DFT results

At the HSE06+BSE level, ordered Mg0.75Zn0.25O [Pm-3m] (-1% isotropic strain within the (001) plane) shows a refractive index at 589 nm including excitonic effects of 1.861. At the evGW@r²SCAN level, Sc2WN4 [Fddd] shows a calculated E_g (direct) of 1.896 eV. At the r²SCAN+rVV10 level, Ba4SiGeO4Se4 [Pm] shows a formation enthalpy of -2.34 eV/atom. At the PBEsol+DMFT level, Ti4NbCu3 [P4/mmm] shows a calculated E_gap of 0.00 eV. At the r²SCAN level, ZnGePAs [R3m] (at 4 GPa) (remark: without LO-TO splitting) shows a top zone-centre optical mode of 400 1/cm. At the HSE level, AlAsO4 [F-43m] shows a calculated E_g (direct) of 6.184 eV. According to DFT-LDA, ZrAuIn [F-43m] (-2.25% isotropic strain within the (111) plane) has a volume of 20.9 Å^3/atom. At the GGA-PBEsol level, Ti2GaGe3 [Amm2] (+1.6% isotropic strain within the (001) plane) shows a volume of 15.9 Å^3/atom.